DFT results

compound, symmetry, functional, result
Am2O2Se, "P-3m1, no. 164", r²SCAN, μ_0M 1.49 T; spin polarization at the Fermi level 100 %
Ag3FePd6, "P21/m, no. 11", r²SCAN, μ_0M 0.35 T; spin polarization at the Fermi level -38 %
Au2F8Pt, "P21/c, no. 14", r²SCAN, μ_0M 0.16 T
GeScTa, "P4/nmm, no. 129", r²SCAN, μ_0M 0.12 T; spin polarization at the Fermi level 24 %
Co7Ni9, "Pm-3m, no. 221", r²SCAN, μ_0M 1.36 T; spin polarization at the Fermi level -71 %
CrHfO6Sn, "P-31c, no. 163", r2SCAN+U, μ_0M 0.23 T
RbCaMn2I8, P-3, r2SCAN+U+rVV10, μ_0M 0.21 T; spin polarization at the Fermi level 100 %
BiGdLi4O6, "C2, no. 5", r²SCAN, μ_0M 0.60 T
CrIrO4, "P2/c, no. 13", r2SCAN+U, μ_0M 0.20 T; spin polarization at the Fermi level 84 %
Hf3Mn3Ge2Si, P-62m, r²SCAN, μ_0M 0.65 T; spin polarization at the Fermi level 55 %
Co2NpCl8, C2/c, r2SCAN+U+rVV10, μ_0M 0.14 T
GaSbV6, "Amm2, no. 38", r²SCAN, μ_0M 0.097 T; spin polarization at the Fermi level 5 %